Calculated properties

crystal  space group  case  functional  remark  result
tetragonal (P42/nmc) HfO2 with Y on 6.25% of the cation sites and compensating vacancies on 1.56% of the O sites  -  stress-free, one quasi-random Hf30Y2O63 cell  HSE06  not checked against measurements; the tetragonal cell is distorted, and is tetragonal only on average  average ion-clamped dielectric constant ε∞ 4.38
a free-standing (-111) film of 4 cation layers cut from monoclinic (P21/c) HfO2  -  bare  r²SCAN+rVV10  not checked against measurements; the k-mesh can miss a band edge  electron affinity E_vac − EC (bulk EC, avg. of both faces) 2.72 eV
low quartz (silicon dioxide)  -  Hf at the Si position complexed with an O interstitial, charge -1, spin 1/2, about C1 symmetry, nucleus: O with 2 Si at 1.59 to 1.61 Å, 2.61 Å from the atom with the most spin  HSE06  -  oxygen-17 hyperfine interaction tensor eigenvalue closest to zero -8.81 MHz; ¹⁷O A-tensor eigenvalue of intermediate magnitude -8.86 MHz; largest-magnitude principal value of the ¹⁷O hyperfine tensor -17.3 MHz; core spin-polarisation contribution to A_iso(¹⁷O) 1.88 MHz
a-TiO2 (4.1 OH/nm²)  -  reaction C3H9Si* + H2 → C3H10Si + H* at a full inhibitor layer of (dimethylamino)trimethylsilane (bound by SiMe3(NMe2) + H* → SiC3H9* + C2H7N; 3.4 per nm²), 1.46 nm² cell  r²SCAN+rVV10  one patch of a glass that a learned potential made  newly formed H-O bond length in the product 0.98 Å
germanium  P6_3/mmc, No. 194  Ge-site As substitution at the I3 (T2) fault lying in the (0001) plane, charge +1, relative to its site in the bulk  PBEsol on rescaled r²SCAN geometries (VASP)  not checked against measurements  segregation energy in a hexagonally stacked layer 1.2 Å from the fault centre -0.003 eV; site energy at 2.1 Å from the fault center (cubic stacking) 0.017 eV
Heusler MgNi2In  Fm-3m  averaged over orientations, single crystal with fully diffuse surfaces  PBEsol + a Boltzmann size-effect model  not checked against measurements; its bulk resistivity comes from a calculation that missed its lab check  thin-film resistivity at 295 K and 5 nm thickness 13.7 μΩ·cm; thin-film resistivity at 295 K and 10 nm thickness 10.2 μΩ·cm; thin-film resistivity at 295 K and 20 nm thickness 8.18 μΩ·cm; thin-film resistivity at 295 K and 50 nm thickness 6.91 μΩ·cm
dinickel silicide  Pnma, No. 62  random distribution of nickel vacancies, 12.0 per 100 lattice sites, or 18% of the Ni sites  PBEsol  -  density ρ 6.82 g/cm^3; volume dilatation referred to a perfect lattice of as many sites (uncertain by no less than 0.5 percentage points) -4.6 %
Hf0.5Zr0.5O2:Ti (6.25 cat%) in the monoclinic P21/c phase  -  clamped to the polar phase's (111) plane at +3% biaxial strain, in its own lowest orientation, one quasi-random Hf15Zr15Ti2O64 cell  HSE06 on r²SCAN+rVV10 geometries  not checked against measurements  top of the occupied states relative to that of the polar orthorhombic Pca2_1 film, anion-aligned -0.09 eV; lowest unoccupied level relative to that of the polar Pca21 film, aligned at the anions 0.00 eV
calcium disilicide  R-3m, No. 166  random distribution of calcium vacancies, 6.1 per 100 lattice sites, or 18% of the Ca sites, atoms at rest, averaged over directions  r²SCAN + Kubo-Greenwood on PBEsol geometries  not checked against measurements; over 15% unsure, as the sampled cells differ  electrical resistivity in the T → 0 limit 265 μΩ·cm; ρ_res/c (c = defect concentration) 44 μΩ cm per % of sites
Ru (0001), bare  -  reaction RuO4 → RuO3* + O* at a full inhibitor layer of trichloro(propyl)silane (bound by Si(nPr)Cl3 → SiC3H7Cl* + 2 Cl*; 1.3 per nm²), less one molecule per cell,, 1.57 nm² cell  r²SCAN+rVV10  not checked against measurements; from a constrained structure, not a true saddle  ΔETS (vs. separated reactants) -5.42 eV; transition-state destabilization by the inhibitor (positive if raised), inhibited minus uninhibited surface at their respective best sites -0.16 eV
WOI + I channel of gas-phase WOI2 dissociation  -  -  ωB97M-V//ωB97X-D3(BJ)  not checked against measurements  dissociation energy at 0 K 3.28 eV
surface reaction CH3CH(CH2)OH_ads → CH3C(CH2)OH_ads + H_ads on single-crystal Ni(111)  -  -  optB88-vdW//rev-vdW-DF2  not checked against measurements  reaction energy with each species adsorbed separately -0.25 eV